DFT results

[DFT (r2SCAN)] InGaZnO₄ in the amorphous phase, O atom (bonded to 3 In; 2.94 Å from the defect) at an O vacancy holding one H (charge +1; as H on metal; the missing O was bonded to 3 In and 1 Zn; nearest metals Zn at 1.8 Å, In at 2.1 Å, In at 2.4 Å, In at 2.5 Å and Ga at 3.6 Å) (remark: such values missed their lab check; a learned potential made the glass): electric quadrupole coupling constant C_Q of the O-17 nucleus = 5.10 MHz, quadrupole asymmetry parameter η = 0.71
[HSE06 ΔSCF on r2SCAN geometries] hexagonal lanthanum(III) oxide, Si_{La}, charge -1, atom: O with 1 Si at 1.82 Å and 5 La at 2.59 to 2.97 Å, 1.8 Å from the defect (remark: such values missed their lab check): oxygen 1s core-electron binding energy minus its value at the same site in the defect-free lattice = 0.89 eV, O 1s core-level binding energy shift relative to the average over O sites in the perfect crystal = 0.63 eV
[RPBE//rev-vdW-DF2] elementary step CH* -> C* + H* on the Ru(0001) surface (remark: not checked against measurements): ΔEr (each adsorbed species calculated separately) = 0.12 eV
[ωB97M-V//ωB97X-D3(BJ)] gaseous Cu(NMe2)2⁻, anion of: bis(dimethylamido)copper: ground-state 2S + 1 value = 1
[optB88-vdW//rev-vdW-DF2] Mo(CO)₅ on the Si-precovered (15.7 atoms nm⁻²), Si-terminated tetragonal MoSi₂(112) surface, supercell area of 1.65 nm² (remark: the same calculation in rev-vdW-DF2 missed its lab check on clean surfaces; the search may have missed a lower arrangement of the layer; the layer is metastable): formation energy referenced to solid Mo and gas-phase CH₄, H₂O and H₂ = 7.62 eV, change in adsorption energy relative to the clean surface (positive = weaker binding) = -0.13 eV
[HSE06 on r2SCAN geometries] ZnO (P63mc), I1 stacking fault on (0001): −eΔφ across the fault, going toward the cation face (φ = electrostatic potential) = -0.093 eV
[r2SCAN on r2SCAN+rVV10 geometries] clean NiSi(010) (Pnma setting, b the shortest axis), surface Ni atom (bonded to 4 Si, and to C of the adsorbate; 0.3 Å above the adsorbate-free surface's top heavy atom) beside intact adsorbed CO, coverage = 0.89/nm2 (remark: the thin slab distorts; the surface is metastable, as it has a lower form): initial-state Bader charge of Ni (no core hole) = -0.26 e, q_Bader(Ni) with the core hole (hole charge included) = 0.04 e
[transition-state theory on ωB97M-V//r2SCAN+rVV10] bare α-quartz SiO2(0001), closed by siloxane bridges, etch step (*O)4Si + HF(g) → (*O)3SiF + *OH (HF breaking the Si-O back bond), 1.44 nm² supercell (remark: r2SCAN+rVV10 missed its lab check on barriers; a higher saddle may lie on the way): base-10 logarithm of the forward rate per unoccupied site in s⁻¹, from the gas at 1 Torr, 25 °C = -24.6, base-10 logarithm of the forward rate per unoccupied site in s⁻¹, from the gas at 1 Torr, 250 °C = -13.2, base-10 logarithm of the forward rate per unoccupied site in s⁻¹, from the gas at 1 Torr, 600 °C = -7.0, log10 of the kinetic constant in s⁻¹ for the adsorbed molecule passing over the barrier at 25 °C = -18.8, log10 of the kinetic constant in s⁻¹ for the adsorbed molecule passing over the barrier at 250 °C = -6.1
[r2SCAN+rVV10] a free-standing (111) film of 2 cation layers cut from monoclinic (P21/c) HfO2, with 4 H2O taken up on each face per 49 Å² cell (remark: the same calculation in HSE06 missed its lab check; sensitive to the arrangement of H; the k-mesh can miss a band edge): ionisation energy I from bulk Ev (mean of top and bottom faces) = 6.39 eV
[rev-vdW-DF2] Co(CH₂CHCH₂)(CO)₂ on Co/Si-terminated CoSi(100) with 3.8 preadsorbed CO per nm², supercell area of 1.56 nm² (remark: an adsorbed state may be short-lived): nearest-neighbour Co_ads–Si_surf distance = 2.24 Å, shortest Co(adsorbate)–Co(surface) bond length = 2.56 Å, nearest-neighbour C_ads–Co_surf distance = 1.87 Å, nearest-neighbour C_ads–Si_surf distance = 2.18 Å, longest Co-C bond length in the adsorbate = 2.07 Å, longest C-C bond length in the adsorbate = 1.48 Å
[r2SCAN+rVV10] HfO₂:Gd,Sc (Pbcn, cation fractions 3.12% Gd and 3.12% Sc, compensating V_O on 1.56% of O sites), zero pressure, one Hf₃₀GdScO₆₃ SQS: effective coordination number of O = 2.9, mean bond length of oxygen atoms = 2.083 Å
[RPBE] Σ29 (520)[001] symmetric tilt grain boundary in fluorite NiSi2 (remark: not checked against measurements; a lower structure may exist; may depend on the cell's size): EGB = 0.870 J/m2